Crystal & Symmetry & Case & Functional & Remark & Result \\
\hline
Ir$_2$MoZrSi$_2$(100) surface & Pmn2$_1$ & slab thickness = 7.6 Å & MACE-MPA-0 (machine-learned potential) & - & surface energy 2.48 J/m² \\
AlGaTi$_2$ & Cmmm & point defect V$_\text{Ga}$ (q = 0), biaxially strained by +0.75% in the (100) plane (tetragonal {100}), cell of 32 atoms, relative to the elemental phases & PBEsol & - & formation energy 2.86 eV \\
SnSi3Ge4 & P-43m & Ga substituting for Si, 1 in 12 & PBEsol & - & lattice constant a 5.697 Å; mean distance from the doped site to its 4 nearest neighbours 2.461 Å; change in volume per atom 0.459 % \\
ZnCdS$_2$(11-20) surface & R3m & slab thickness = 3.9 Å & HSE06 & - & calculated smallest direct gap 3.485 eV \\
VWO$_4$(100) surface & Cmmm & slab thickness = 6.6 Å & PBEsol & not the ground state & density of states within about 0.2 eV of the Fermi level 0.347 states/eV per atom; spin polarisation near the Fermi level 41.23 %; largest spin moment on one atom 0.856 μB \\
TiZrSi$_4$(010) surface & Amm2 & slab thickness = 3.6 Å & PBEsol & - & density of states within about 0.2 eV of the Fermi level 0.986 states/eV per atom \\
NbTaCN & Pmm2 & point defect H$_\text{i}$ (q = 0), 32-atom supercell & r²SCAN & - & density of states within about 0.4 eV of the Fermi level 0.447 states/eV per atom \\
InGa3P3As & P3m1 & neutral P-on-As antisite, 32-atom cell & HSE06@PBE & - & calculated widest gap near the Fermi level 1.354 eV; calculated gap between filled and empty levels 1.354 eV \\